First-principles data

With r²SCAN on HSE06 geometries, we obtain for Tc on Si's site in diamond cubic Si in Fd-3m (charge +1, spin 1, about Td symmetry, nucleus: Tc with 4 Si at 2.41 to 2.42 Å, part of the defect and with the most spin) (remark: transition-metal guests' couplings missed their lab check; not fully relaxed; the orbital term is left out, and may be large) an isotropic ⁹⁹Tc hyperfine coupling a of -131 MHz and an axial ⁹⁹Tc hyperfine coupling b (A∥ = a + 2b) of 0.00 MHz.